Sn2GeSiO8 in Cmmm (+1.5% uniaxial strain along [010], other dimensions held) was studied in SevenNet-l3i5+D3(BJ) (machine-learned potential), where its energy relative to the unstrained cell equals 3.168 meV/atom and its uniaxial stress, positive in tension equals 6.313 GPa.